First-principles data

## β-phase Si$_3$N$_4$ (0001) surface with areal densities of 6.0 OH/nm² and 6.0 NH/nm², band of the O-H stretch of hydrogen-bonded OH bonded to Si (the lower in wavenumber of 2 such; one mode per cell) at the reacting site after the step O-H* + Hf(NMe2)4 → O-Hf(NMe2)3* + HNMe2, cell area 1.5 nm²
DFT-PBEsol results
remark: not checked against measurements; the product may have lower forms
per-cell infrared absorption intensity for light polarized normal to the surface: 13 km/mol

## HfZrO4 (space group Pc), N on O's site next to Sr on Hf's site, polar orthorhombic phase, Hf and Zr in alternate (001) planes, charge +2, spin 1/2, on the O site with 2 Hf and 1 Zr at a mean 2.11 Å, about C1 symmetry, nucleus: O with 1 N at 1.35 Å, 2 Hf at 2.35 Å and 2 Zr at 2.48 to 2.51 Å, 1.35 Å from the atom with the most spin
r2SCAN on HSE06 geometries results
¹⁷O C$_Q$: -11.5 MHz
spin-up minus spin-down electron count in the atom's Voronoi cell: 0.167 electrons

## 3C-SiC (space group F-43m), interstitial N, net spin 1 μB at charge +2 and 0 μB at charge +1
hybrid DFT (HSE06) results
remark: the spin is unsure
(2+/1+) double donor level above the valence band: 0.41 eV
(2+/1+) double donor level below the conduction band: 1.82 eV

## Si–Si bond of the Si cluster Si(SiH$_3$)$_3$–SiH$_3$ oxidized by aqueous H$_2$O$_2$ in the presence of F⁻, 3 additional explicit water molecules, 1 M preassociated etchant, stepwise oxidation
ωB97M-V/SMD//B3LYP-D4 results
remark: this method missed its lab check; the change with temperature is unreliable
largest free energy barrier at 80 °C measured from the reactants or any preceding minimum: 94.7 kJ mol⁻¹
per-bond log10 TST rate (rate in s⁻¹) for 1 M preassociated etchant at T = 80 °C: -1.1

## amorphous gallium zinc oxide with an atomic Ga:Zn ratio of 5:1, 12 Zn atoms, melt-quench model no. 7, without defects
DFT (r2SCAN) results
remark: not checked against measurements; a learned potential made the glass
site-to-site standard deviation of the initial-state zinc 1s core-level shift: 0.25 eV
min. Zn 1s ΔE$_B$ (initial state, vs. mean): -0.27 eV
maximum ΔE$_B$(Zn 1s) (initial-state, relative to the atoms' mean): 0.69 eV

## amorphous indium gallium oxide with an atomic In:Ga ratio of 1:5, O atom (neighbours Ga at 1.89 Å (which has 4 O), Ga at 1.92 Å (5 O), Ga at 2.07 Å (4 O); 2.68 Å from the defect) at an O vacancy with one H 3.3 Å away (charge 0; as H on metal; the missing O was bonded to 3 Ga; the metals nearest to the vacant site are Ga at 1.4 Å, Ga at 1.8 Å, Ga at 2.2 Å, Ga at 3.2 Å and Ga at 3.6 Å)
DFT (r2SCAN) results
remark: a learned potential made the glass; this form is never the stable one in HSE06
site-projected s spin magnetisation (PAW sphere): 0.009 electrons
α minus β p-electron population in the atom's PAW sphere: 0.052 electrons

## diamond cubic Si, Al-Au pair (Al$_\text{Si}$–Au$_\text{Si}$), charge 0, spin 1, about C3v symmetry, nucleus: Si with 4 Si at 2.35 to 2.36 Å, 7.73 Å from the atom with the most spin, mean of 6 alike
DD-PBE0 on HSE06 geometries results
remark: the ground state is unsure; the isotropic part lacks core polarization
Fermi-contact hyperfine coupling a for silicon-29: -2.54 MHz
b(²⁹Si) (A∥ = a + 2b): -0.98 MHz

## a-InGaZnO (In:Ga:Zn = 1:3:2), O atom (of a hydroxyl; neighbours Ga at 1.88 Å (which has 5 O), Zn at 1.96 Å (4 O); H at 1.002 Å; 1.0 Å from the defect) at interstitial H (charge +1; as a hydroxyl; nearest metals Zn at 2.3 Å, Ga at 2.3 Å, Zn at 2.8 Å, Ga at 2.9 Å and Ga at 3.0 Å)
r2SCAN with a full core hole results
remark: such values missed their lab check; a learned potential made the glass; includes a lasting rearrangement of the glass
change in oxygen K-edge X-ray absorption onset energy from that of the same atom without the defect: 1.13 eV
shift of the intensity-weighted mean energy of the O K-edge absorption vs. the same atom with the defect absent: 0.76 eV

## zinc-blende InP, P-P pair (P$_\text{In}$–P$_\text{In}$), charge state +1, total spin 1/2, approximate point group C1
r2SCAN on HSE06 geometries results
remark: this charge is never the stable one
N↑ − N↓ summed over all In atoms: 0.15 electrons
N↑ − N↓ summed over all P atoms: 0.85 electrons

## metal-insulator-metal stack of monoclinic (010) HfO$_2$ with (001) TiN electrodes and an additional oxygen dose of 3.7 × 10¹⁴ atoms/cm², O atom (bonded to 1 Ti at 1.87 Å and 2 Hf at 2.07 to 2.27 Å; 2.0 Å from the defect's centre; 2.1 Å into the monoclinic HfO2(010) from the electrode's outer plane) at a Ti vacancy (in the electrode's outer plane) in a stack
PBEsol ΔSCF on r2SCAN geometries results
remark: atoms' shifts narrowly missed their lab check; one small model of the interface; includes a wider rearrangement of the stack; atoms move off their sites
O 1s binding energy shift with respect to the same atom without the defect: 0.44 eV
initial-state part of the defect-induced O 1s BE shift (same atom, with vs. without the defect): 0.35 eV
final-state (screening) contribution to the O 1s binding energy shift relative to the same atom in the defect-free structure: 0.09 eV

## dissociation of adsorbed AlI$_2$ into AlI* and I* on Al-terminated NiAl(100)
optB88-vdW//rev-vdW-DF2 results
remark: the same calculation in rev-vdW-DF2 missed its lab check; an adsorbate has partly split
barrier height from the adsorbed reactant to the transition state: 0.13 eV

## fluorinated (110) surface of rutile SnO$_2$ bearing 9.3 F atoms per nm², ligand transfer F* + Si(CH3)4 → CH3* + SiF(CH3)3, which hands CH3 to a top Sn atom (originally bonded to 5 O and 1 F), 1.29 nm² surface cell
r2SCAN+rVV10 results
remark: not checked against measurements; sensitive to the slab's thickness
binding energy of the reactant on the surface before reaction (negative if bound): -0.51 eV
ΔE$_{rxn}$ (separated reactants → adsorbed products, before desorption): -0.78 eV
overall reaction energy for the lowest-energy surface structure found, separated reactants to separated products: -1.14 eV